Computed values

triclinic HfZr5S2Se10 (P1); rev-vdW-DF2 (remark: doubtful: the gap is so narrow that the bands may be inverted); direction-averaged hole mass m_h (harmonic mean): 0.465 m_e
monoclinic Sn3GeS4Se4 (Pm); r²SCAN+D3(BJ); direction-averaged hole mass m_h (harmonic mean): 0.514 m_e
monoclinic Al4Se5S (Cm); DFT (LDA); direction-averaged hole mass m_h (harmonic mean): 0.593 m_e; mixing enthalpy with respect to Cmc21 Al2S3 and Cmc21 Al2Se3: 8.210 meV atom⁻¹
trigonal Li6SnSi2F18 (P3); hybrid DFT (HSE06) (remark: doubtful); direction-averaged hole mass m_h (harmonic mean): 6.869 m_e
monoclinic Sn3S4Se2 (C2/m); DFT (LDA); direction-averaged hole mass m_h (harmonic mean): 0.825 m_e
Cs2Mg2Zn6AsP5 (Fmm2); hybrid DFT (HSE06); direction-averaged hole mass m_h (harmonic mean): 0.407 m_e
InSbSe (Cm); r²SCAN+rVV10; direction-averaged hole mass m_h (harmonic mean): 0.665 m_e
Li3TaNb2Co3Al3 (Imm2); DFT-PBEsol (remark: doubtful); direction-averaged hole mass m_h (harmonic mean): 0.386 m_e
monoclinic At2Br (C2); TASK (remark: doubtful); direction-averaged hole mass m_h (harmonic mean): 0.630 m_e
orthorhombic Na3Ba2SrAsSb2 (Amm2); mBJ; direction-averaged hole mass m_h (harmonic mean): 0.362 m_e
tetragonal MgTl2SiSe4 (I-42m); DFT-PBEsol; direction-averaged hole mass m_h (harmonic mean): 0.507 m_e; G_Hill: 13.08 GPa; VRH-averaged elastic modulus E: 34.46 GPa; elastic stiffness coefficient c11: 47.45 GPa; elastic stiffness coefficient c12: 19.66 GPa; elastic stiffness coefficient c13: 18.65 GPa
MgI2 (P3m1); rVV10; direction-averaged hole mass m_h (harmonic mean): 0.599 m_e